Compound & Space group & System & Functional & Lowest optical phonon at the zone centre (negative if imaginary) [cm⁻¹] \\
\hline
SiGe7 & P3m1 & -4.5% [0001] uniaxial strain, lateral dimensions fixed & PET-OMAD-S (machine-learned potential) & 48.56 \\
Ni2Co3Fe2 & I4mm & - & MEAM (force field) & 83.13 \\